Task: estimate the mTASK result for NaInP2Se3S3 [P1].
Answer: m_e* 0.70 mₑ

Task: estimate the PBEsol+U result for CuMn2InTe4 [I-42m].
Answer: m_e* 0.16 mₑ

Task: estimate the optB86b-vdW result for PtPN [P2_13, No. 198].
Answer: m_e* 0.51 mₑ

Q: What does r2SCAN give for Rb2AgBiCl6 [Fm-3m] (on the lattice of Cs2AgBiCl6)?
A: The m_e* is 0.38 mₑ.

Q: What does LDA give for Al4ZnAs4S [R3m, No. 160]?
A: The m_e* is 0.17 mₑ.

Q: What does OFR2 give for K2SeO3 [P-3m1, No. 164]?
A: The m_e* is 1.31 mₑ.

Task: estimate the LDA result for RbNa2PS4 [I-42m, No. 121].
Answer: m_e* 0.64 mₑ

Task: estimate the LDA result for SnCdK2O4 [I-4, No. 82].
Answer: m_e* 0.36 mₑ

Task: estimate the HISS result for BeSiAs2 [Pna2_1, No. 33].
Answer: m_e* 0.31 mₑ

Task: estimate the r2SCAN result for MnVRb2F6 [Fm-3m, No. 225].
Answer: m_e* 0.49 mₑ

Task: estimate the AM05+SOC result for ScFrTe2 [P6_3/mmc, No. 194].
Answer: m_e* 0.59 mₑ

Q: What does PBEsol give for Rb2AuAgSe2 [C2/m]?
A: The m_e* is 0.30 mₑ.